Computed values

We ran r²SCAN on orthorhombic Ag2RaSiSe4(010) (I222) (slab thickness = 10.9 Å) and found that its mean nearest-neighbour distance is 2.503 Å, its slab thickness between the outermost nuclei is 10.34 Å and its min. internuclear distance is 2.274 Å. When tetragonal Ru-Pt-Ni-Al compound Ru2PtNiAl4(110) (P4/mmm) (slab thickness = 8.5 Å) is calculated with r²SCAN, the mean nearest-neighbour distance is 2.515 Å, the slab thickness between the outermost nuclei is 6.470 Å and the min. internuclear distance is 2.412 Å. We ran r²SCAN on orthorhombic Sn2Ge3C(100) (Imm2) (slab thickness = 5.8 Å) and found that its mean nearest-neighbour distance is 2.197 Å, its slab thickness between the outermost nuclei is 4.508 Å and its min. internuclear distance is 1.920 Å. When the (10-10) surface of ScAuIn (P-62m) (17.6 Å film) is calculated with r²SCAN, the mean nearest-neighbour distance is 2.828 Å, the slab thickness between the outermost nuclei is 16.62 Å and the min. internuclear distance is 2.760 Å. When the (001) facet of orthorhombic lanthanum iron carbide (La3FeC3) (Cmcm) (slab thickness = 10.9 Å) is calculated with GGA-PBEsol, the mean nearest-neighbour distance is 2.101 Å, the slab thickness between the outermost nuclei is 8.257 Å and the min. internuclear distance is 1.759 Å. We ran r²SCAN on tetragonal Nb-V-Mn compound NbV4Mn5(110) (P4/mmm) (slab thickness = 8.1 Å) (remark: doubtful) and found that its mean nearest-neighbour distance is 2.504 Å, its slab thickness between the outermost nuclei is 7.141 Å and its min. internuclear distance is 2.490 Å. We ran r²SCAN on cubic Au-In compound AuIn2(311) (Fm-3m) (slab thickness = 11.8 Å) and found that its mean nearest-neighbour distance is 2.792 Å, its slab thickness between the outermost nuclei is 10.87 Å and its min. internuclear distance is 2.717 Å. We ran r²SCAN on tetragonal Ti-Ni compound Ti2Ni(101) (I4/mmm) (slab thickness = 14.2 Å) and found that its mean nearest-neighbour distance is 2.537 Å, its slab thickness between the outermost nuclei is 13.18 Å and its min. internuclear distance is 2.441 Å. When the (100) surface of Mg2Zn2Al (P4/mbm) (13.2 Å film) is calculated with r²SCAN, the mean nearest-neighbour distance is 2.606 Å, the slab thickness between the outermost nuclei is 11.70 Å and the min. internuclear distance is 2.470 Å. We ran GGA-PBEsol on the (100) facet of tetragonal strontium gold nitride (Sr4Au2N) (I4/mmm) (slab thickness = 12.6 Å) and found that its mean nearest-neighbour distance is 2.698 Å, its slab thickness between the outermost nuclei is 10.66 Å and its min. internuclear distance is 2.416 Å. When a slab cut parallel to the (11-20) plane of Ba-Mg-Au-Al compound Ba2MgAu6Al (~10 Å thick, indexed on the ordered crystal's axes, outermost Au replaced by Ag) is calculated with GGA-PBEsol, the mean nearest-neighbour distance is 2.709 Å, the thickness d from the bottommost to the topmost atom is 9.543 Å and the shortest interatomic distance between a substituted site and the remainder of the film is 2.737 Å. We ran GGA-PBEsol on tetragonal Ni-Au-Zn compound Ni2AuZn(100) (I-4m2) (slab thickness = 5.6 Å) and found that its mean nearest-neighbour distance is 2.547 Å, its slab thickness between the outermost nuclei is 3.800 Å and its min. internuclear distance is 2.514 Å.